{"formula": "HfPd3", "sg": "Pm-3m", "xc": "LDA", "near-Fermi-level density of states (DOS, window half-width ≈ 0.4 eV) [states/eV per atom]": 0.528}
{"formula": "A15 W3Si", "xc": "vdW-DF3-opt1", "near-Fermi-level density of states (DOS, window half-width ≈ 0.4 eV) [states/eV per atom]": 0.441}
{"formula": "ScTi3P2", "sg": "I4mm", "xc": "r²SCAN", "near-Fermi-level density of states (DOS, window half-width ≈ 0.4 eV) [states/eV per atom]": 0.741}
{"formula": "YCo2Ge", "sg": "Cmcm", "xc": "GGA-PBEsol", "near-Fermi-level density of states (DOS, window half-width ≈ 0.4 eV) [states/eV per atom]": 0.740, "spin polarization P close to the Fermi level [%]": -11.19, "highest spin moment of any atom [μB]": 0.491}
{"formula": "TaPd2Ni", "sg": "I4/mmm", "xc": "WC", "near-Fermi-level density of states (DOS, window half-width ≈ 0.4 eV) [states/eV per atom]": 0.467}
{"formula": "Mo2CoNi", "sg": "Pmm2", "xc": "AM05", "near-Fermi-level density of states (DOS, window half-width ≈ 0.4 eV) [states/eV per atom]": 0.889}
{"formula": "LiYbAg2Sb2", "sg": "P-3m1", "xc": "LAK", "near-Fermi-level density of states (DOS, window half-width ≈ 0.4 eV) [states/eV per atom]": 0.108}
{"formula": "PdB", "sg": "Pnma", "xc": "AM05", "near-Fermi-level density of states (DOS, window half-width ≈ 0.4 eV) [states/eV per atom]": 0.395}
{"formula": "rock-salt InSb", "sg": "Fm-3m", "xc": "OFR2", "near-Fermi-level density of states (DOS, window half-width ≈ 0.4 eV) [states/eV per atom]": 0.584}
{"formula": "HfCo4Zn", "sg": "F-43m", "xc": "LDA", "near-Fermi-level density of states (DOS, window half-width ≈ 0.4 eV) [states/eV per atom]": 1.282, "spin polarization P close to the Fermi level [%]": -39.82, "highest spin moment of any atom [μB]": 0.712}
{"formula": "CdHgS2", "sg": "P4/mmm", "case": "1 + 1 superlattice", "xc": "r²SCAN", "near-Fermi-level density of states (DOS, window half-width ≈ 0.4 eV) [states/eV per atom]": 0.219}
{"formula": "Sb3Te2", "sg": "R-3m", "xc": "SCAN", "near-Fermi-level density of states (DOS, window half-width ≈ 0.4 eV) [states/eV per atom]": 0.503}
{"formula": "NbMoAs2", "sg": "C2", "case": "SL with (m, n) = (3, 3)", "xc": "mBEEF", "near-Fermi-level density of states (DOS, window half-width ≈ 0.4 eV) [states/eV per atom]": 0.501}
{"formula": "Mo2RhCo", "sg": "I4/mmm", "xc": "N12", "near-Fermi-level density of states (DOS, window half-width ≈ 0.4 eV) [states/eV per atom]": 0.750}
{"formula": "TiMnCoGa", "sg": "F-43m", "xc": "optB88-vdW", "near-Fermi-level density of states (DOS, window half-width ≈ 0.4 eV) [states/eV per atom]": 1.002, "spin polarization P close to the Fermi level [%]": -61.71, "highest spin moment of any atom [μB]": 0.898}
{"formula": "D019 WIr3", "sg": "P63/mmc", "xc": "rSCAN", "near-Fermi-level density of states (DOS, window half-width ≈ 0.4 eV) [states/eV per atom]": 0.558}
{"formula": "NiPtAuZn", "sg": "P4/mmm", "case": "SL with (m, n) = (1, 1)", "xc": "v2-sregTM", "near-Fermi-level density of states (DOS, window half-width ≈ 0.4 eV) [states/eV per atom]": 0.756, "spin polarization P close to the Fermi level [%]": -36.49, "highest spin moment of any atom [μB]": 0.490}
{"formula": "MnNiN", "sg": "P21212", "case": "SL with (m, n) = (2, 2)", "xc": "GGA-PBEsol", "near-Fermi-level density of states (DOS, window half-width ≈ 0.4 eV) [states/eV per atom]": 0.661, "spin polarization P close to the Fermi level [%]": -9.79, "highest spin moment of any atom [μB]": 1.518}
{"formula": "Cu3In", "sg": "P63/mmc", "xc": "PBEsol+D3", "near-Fermi-level density of states (DOS, window half-width ≈ 0.4 eV) [states/eV per atom]": 0.311}
{"formula": "MoWPt4Pd4", "sg": "P2/m", "case": "SL with (m, n) = (1, 1)", "xc": "r²SCAN", "near-Fermi-level density of states (DOS, window half-width ≈ 0.4 eV) [states/eV per atom]": 0.732}
{"formula": "Hf6Ge2N", "sg": "P-31m", "xc": "LDA", "near-Fermi-level density of states (DOS, window half-width ≈ 0.4 eV) [states/eV per atom]": 0.756}
{"formula": "Co4LiGaGe2", "sg": "P4/mmm", "case": "SL with (m, n) = (1, 1)", "xc": "WC", "near-Fermi-level density of states (DOS, window half-width ≈ 0.4 eV) [states/eV per atom]": 0.615}
{"formula": "MgCdTe2", "sg": "P4/mmm", "xc": "TM", "near-Fermi-level density of states (DOS, window half-width ≈ 0.4 eV) [states/eV per atom]": 0.315}
{"formula": "LaZr2Si", "sg": "Cmcm", "xc": "BEEF-vdW", "near-Fermi-level density of states (DOS, window half-width ≈ 0.4 eV) [states/eV per atom]": 1.206}
{"formula": "CdHgSn2Se2", "sg": "Pmma", "case": "2 + 2 superlattice", "xc": "GGA-PBEsol", "remark": "doubtful", "near-Fermi-level density of states (DOS, window half-width ≈ 0.4 eV) [states/eV per atom]": 0.170}
{"formula": "IrAl5", "sg": "P4/mmm", "xc": "LDA", "near-Fermi-level density of states (DOS, window half-width ≈ 0.4 eV) [states/eV per atom]": 0.342}
{"formula": "FeCoPt2Ni2", "sg": "P-6m2", "case": "SL with (m, n) = (1, 1)", "xc": "v2-sregTM", "near-Fermi-level density of states (DOS, window half-width ≈ 0.4 eV) [states/eV per atom]": 0.872, "spin polarization P close to the Fermi level [%]": -63.84, "highest spin moment of any atom [μB]": 2.979}
{"formula": "3R-NbSe2", "xc": "GFN1-xTB (tight binding)", "remark": "doubtful: it relaxed to a cell whose proportions differ from the given one's by over 8%", "near-Fermi-level density of states (DOS, window half-width ≈ 0.4 eV) [states/eV per atom]": 1.121, "isotropic shear modulus μ (Hill approximation) [GPa]": 12.03, "Young's modulus E in the Hill approximation [GPa]": 33.91, "C11 [GPa]": 75.96, "C12 [GPa]": 44.89, "C13 [GPa]": 41.99}
{"formula": "TaOF2", "sg": "P4/mmm", "xc": "r²SCAN+rVV10", "near-Fermi-level density of states (DOS, window half-width ≈ 0.4 eV) [states/eV per atom]": 0.456}
{"formula": "YNi2B2C", "sg": "I4/mmm", "xc": "HSE", "near-Fermi-level density of states (DOS, window half-width ≈ 0.4 eV) [states/eV per atom]": 0.287}
{"formula": "Pd2NiPtSi2", "sg": "P21/m", "case": "SL with (m, n) = (2, 2)", "xc": "r²SCAN", "near-Fermi-level density of states (DOS, window half-width ≈ 0.4 eV) [states/eV per atom]": 0.192}
{"formula": "Ni3Sn", "sg": "P63/mmc", "xc": "HSE", "near-Fermi-level density of states (DOS, window half-width ≈ 0.4 eV) [states/eV per atom]": 0.370}